Computed values

Experimentally, Sb2S3 (Pnma) has a band gap of 1.7 eV (antimonite).
Task: estimate the r2SCAN50 result for stibnite Sb2S3.
Answer: computed maximum bandgap in the neighbourhood of the Fermi energy 3.757 eV and computed ε(lowest unoccupied) − ε(highest occupied) 3.757 eV

Task: estimate the HSE06 result for Pb-site Sn (site 2 of 4) in Mg3Pb4S3Se4 (R3m) (8.33% Sn doping).
Answer: computed maximum bandgap in the neighbourhood of the Fermi energy 0.708 eV and computed ε(lowest unoccupied) − ε(highest occupied) 0.708 eV

Task: estimate the TM result for a neutral Y-site vacancy (site 2 of 2) in Y3Sc4N7 (Immm) (calculated in a cell of 28 atoms) (remark: doubtful: the moment doesn't fit the electron count, so bands are partly filled on this k-mesh).
Answer: computed maximum bandgap in the neighbourhood of the Fermi energy 0.428 eV and computed ε(lowest unoccupied) − ε(highest occupied) 0.000 eV

Q: What does HSE06 give for InGaAlP3 (Cc)?
A: The computed maximum bandgap in the neighbourhood of the Fermi energy is 2.296 eV and the computed ε(lowest unoccupied) − ε(highest occupied) is 2.296 eV.

In the lab, Zn2TiO4 (cubic inverse spinel, Fd-3m) shows an optical gap of 3.44 eV (direct Tauc plot, phase assigned within multiphase powder, diffuse reflectance Tauc plot).
Task: estimate the HSE06 result for Zn2TiO4 (P4322).
Answer: computed maximum bandgap in the neighbourhood of the Fermi energy 4.139 eV and computed ε(lowest unoccupied) − ε(highest occupied) 4.139 eV

Measurements on undoped TeO2 (α, P41212) find an optical gap of 3.75 eV.
Task: estimate the HSE06 result for Ru substituting for Te in alpha-TeO2 (P41212) (1 in 8).
Answer: computed maximum bandgap in the neighbourhood of the Fermi energy 1.772 eV, computed ε(lowest unoccupied) − ε(highest occupied) 1.772 eV and total spin moment ms of the cell 2 μB

Q: What does HSE06 give for Sn-site Pd in K2NiF4-type Ba2SnO4 (1/5 substitution)?
A: The computed maximum bandgap in the neighbourhood of the Fermi energy is 3.269 eV and the computed ε(lowest unoccupied) − ε(highest occupied) is 3.269 eV.

Task: estimate the MVS result for Re substituting for Ge in pyrite-type GeN2 (Pa-3) (1 in 8).
Answer: computed maximum bandgap in the neighbourhood of the Fermi energy 0.926 eV and computed ε(lowest unoccupied) − ε(highest occupied) 0.687 eV